First-principles data

r²SCAN gives HfZr2Bi3 (Cmcm) a formation energy of -0.41 eV per atom.
r²SCAN gives ScCoGa5(100) (P4/mmm) (treated as non-magnetic) a surface energy of 1.33 J/m².